Calculated properties

gas-phase ligand exchange GeCl4 + Al(N(CH3)2)3 → GeCl3N(CH3)2 + Al(N(CH3)2)2Cl by ωB97M-V//ωB97X-D3(BJ) (remark: not checked against measurements) -> 298 K activation enthalpy for the singlet channel measured from the separated-reactant asymptote -7.3 kJ mol⁻¹
vapor-phase conversion of SiCl₄ and Al(C₂H₅)₃ into SiCl₃CH₂CH₃ and Al(C₂H₅)₂Cl by exchange of ligands by PBE0-D3(BJ)//ωB97X-D3(BJ) (remark: not checked against measurements) -> 298 K activation enthalpy for the singlet channel measured from the separated-reactant asymptote 62.5 kJ mol⁻¹
bimolecular gas-phase addition step N₂H₄ + MoO₂F₂ → MoO(NH₂NH)(OH)F₂ by r2SCAN-D4//ωB97X-D3(BJ) (remark: not checked against measurements) -> 298 K activation enthalpy for the singlet channel measured from the separated-reactant asymptote 31.1 kJ mol⁻¹
the gas-phase protolysis IrCp(CO)2 + CH3OH → Ir(CH3O)(CO)2 + CpH by ωB97M-V//ωB97X-D3(BJ) (remark: this method missed its lab check on activation energies; the saddle lies below the separated products) -> 298 K activation enthalpy for the singlet channel measured from the separated-reactant asymptote 99.3 kJ mol⁻¹
gas-phase reaction Hf(NMe2)3(NEt2) → HfH(NMe2)3 + EtN=CHMe by PBE0-D3(BJ) (remark: not checked against measurements; the saddle lies below the separated products) -> Δ‡H at 298 K (one step) 162.4 kJ mol⁻¹, Δ‡S (one step, 298 K, 1 bar) -15 J/(mol K)
the gas-phase oxidative addition CuCl + N2H4 → Cu(NH2)2Cl by PW6B95-D3(BJ)//ωB97X-D3(BJ) (remark: the same calculation in ωB97M-V missed its lab check on activation energies; spin-contaminated) -> 298 K activation enthalpy for the singlet channel measured from the separated-reactant asymptote 3.9 kJ mol⁻¹
gas-phase reaction AsH2(CF3) → AsH + CHF3 by ωB97M(2)//PBE0-D3(BJ) (remark: not checked against measurements; the products need a change of spin) -> Δ‡H at 298 K (one step) 252.4 kJ mol⁻¹
gas-phase reaction CH3CH2OH + Si(NH2)(OSiH3)3 → NH3 + Si(OSiH3)3(OCH2CH3), second reactant: a molecular model of an amino group on oxide; surface modeled: silicon oxynitride by PBE0-D3(BJ)//ωB97X-D3(BJ) (remark: not checked against measurements) -> 298 K activation enthalpy for the singlet channel measured from the separated-reactant asymptote 50.6 kJ mol⁻¹
gas-phase reaction ZnCl(StBu) → ZnCl(SH) + Me2C=CH2 by ωB97M-V//PBE0-D3(BJ) (remark: not checked against measurements) -> Δ‡H at 298 K (one step) 222.3 kJ mol⁻¹, one-step activation free energy at 298 K and 1 bar 215 kJ mol⁻¹, one-step activation free energy at 500 K and 1 bar 210 kJ mol⁻¹, one-step activation free energy at 700 K and 1 bar 206 kJ mol⁻¹
gas-phase reaction Si(CH3)3(N(C(CH3)(NCH(CH3)2))(CH(CH3)2)) → Si(CH3)3(N(C(CH3)(NH))(CH(CH3)2)) + CH3CHCH2 by RPBE//PBE0-D3(BJ) (remark: the same calculation in ωB97M-V missed its lab check on main-group barriers) -> one-step enthalpy of activation, 298 K 237.6 kJ mol⁻¹
gas-phase reaction Al(NEtMe)3 + NH3 → Al(NH2)(NEtMe)2 + HNEtMe by ωB97M(2)//PBE0-D3(BJ) (remark: not checked against measurements; the saddle lies below the separated products; the reactants first form a complex; the barrier from the reactants' complex may be much higher) -> ΔH^‡ at 298 K for one step, referenced to isolated reactants -28.1 kJ mol⁻¹
gas-phase reaction Rh(acac)(cod) → Rh(CH3)(cod) + CH3C(O)CHCO, acac: acetylacetonate, cod: 1,5-cyclooctadiene by CCSD(T)//PBE0-D3(BJ) (remark: the same calculation in ωB97M-V missed its lab check on main-group barriers; the saddle lies below the separated products; a bond opens before this saddle, over an unknown barrier) -> one-step enthalpy of activation, 298 K 173.2 kJ mol⁻¹
gas-phase reaction GaMe2(OiPr) + NH3 → GaMe2(NH2) + iPrOH by ωB97M-V//PBE0-D3(BJ) (remark: not checked against measurements; the saddle lies below the separated products; the reactants first form a complex; the barrier from the reactants' complex may be much higher) -> ΔH^‡ at 298 K for one step, referenced to isolated reactants -16.9 kJ mol⁻¹, ΔG‡ (298 K, 1 bar), one step, relative to separated reactants 32 kJ mol⁻¹, ΔG‡ (500 K, 1 bar), one step, relative to separated reactants 65 kJ mol⁻¹, ΔG‡ (700 K, 1 bar), one step, relative to separated reactants 97 kJ mol⁻¹
the gas-phase ligand exchange PtCl2(CO)2 + Zn(C2H5)2 → Pt(C2H5)Cl(CO)2 + Zn(C2H5)Cl by PW6B95-D3(BJ)//ωB97X-D3(BJ) (remark: not checked against measurements) -> 298 K activation enthalpy for the singlet channel measured from the separated-reactant asymptote 16.6 kJ mol⁻¹
gas-phase abstraction Ru(cymene)(tmm) + CH3 → Ru(cyclo[C(C(CH3)2)CHCHC(CH3)CHCH])(tmm) + CH4, cymene: p-cymene, tmm: trimethylenemethane by PW6B95-D3(BJ)//ωB97X-D3(BJ) (remark: the same calculation in ωB97M-V missed its lab check on activation energies) -> doublet TS enthalpy relative to isolated reactants (T = 298 K) 20.9 kJ mol⁻¹
vapor-phase conversion of Ti(CH₃)Cl₃ and Si₂H₆ into TiHCl₃ and CH₃SiH₂SiH₃ by exchange of ligands by ωB97M-V//ωB97X-D3(BJ) (remark: not checked against measurements) -> 298 K activation enthalpy for the singlet channel measured from the separated-reactant asymptote 121.4 kJ mol⁻¹
vapor-phase conversion of Si(CH₃)₄ and OH into Si(CH₂)(CH₃)₃ and H₂O by an abstraction mechanism by PW6B95-D3(BJ)//ωB97X-D3(BJ) (remark: the same calculation in ωB97M-V missed its lab check on activation energies) -> doublet TS enthalpy relative to isolated reactants (T = 298 K) -9.8 kJ mol⁻¹
the gas-phase reaction Al(N(CH3)2)2Cp → AlH(N(CH3)2)Cp + CH3NCH2 by rev-vdW-DF2//PBE0-D3(BJ) (remark: the same calculation in ωB97M-V missed its lab check on main-group barriers) -> one-step enthalpy of activation, 298 K 147.1 kJ mol⁻¹
bimolecular gas-phase addition step H₂O + RuOF₄ → Ru(OH)₂F₄ by ωB97M-V//ωB97X-D3(BJ) (remark: not checked against measurements; spin-contaminated) -> 298 K activation enthalpy for the singlet channel measured from the separated-reactant asymptote 165.5 kJ mol⁻¹
the gas-phase reaction GaMe2(tBu) → GaHMe2 + Me2C=CH2 by CCSD(T)//PBE0-D3(BJ) (remark: the same calculation in ωB97M-V missed its lab check) -> Δ‡H at 298 K (one step) 148.1 kJ mol⁻¹
the gas-phase reaction Al(iPr-amd)Cl2 → AlHCl2 + CH3CH(CH3)NC(CH3)NC(CH3)CH3, iPr-amd: N,N'-diisopropylacetamidinate by CCSD(T)//PBE0-D3(BJ) (remark: the same calculation in ωB97M-V missed its lab check on main-group barriers; the saddle lies below the separated products; a bond opens before this saddle, over an unknown barrier) -> one-step enthalpy of activation, 298 K 191.3 kJ mol⁻¹
gas-phase reaction cyclo[CH2CH2CH2CH2CH2] → cyclo[CH2CH2CH2CHCH] + H2 by r2SCAN+rVV10//PBE0-D3(BJ) (remark: the same calculation in ωB97M-V missed its lab check on main-group barriers) -> one-step enthalpy of activation, 298 K 464.2 kJ mol⁻¹
gas-phase reaction TiEt4 + HF → TiEt3F + C2H6 by PBE0-D3(BJ)//ωB97M-V (remark: not checked against measurements; the reactants first form a complex; the barrier from the reactants' complex may be much higher) -> ΔH^‡ at 298 K for one step, referenced to isolated reactants -14.4 kJ mol⁻¹
the gas-phase silylation TiCl4 + SiH4 → Ti(SiH3)Cl3 + HCl by CCSD(T)//ωB97X-D3(BJ) (remark: not checked against measurements; its basis overbinds saddles with such heavy atoms, so the barrier is probably too low) -> 298 K activation enthalpy for the singlet channel measured from the separated-reactant asymptote 195.0 kJ mol⁻¹